formula	symmetry	theory	spin polarization near E_F [%]	highest spin moment of any atom [μB]
CoNiCl6	R-3m	r2SCAN+rVV10	64.12	1.076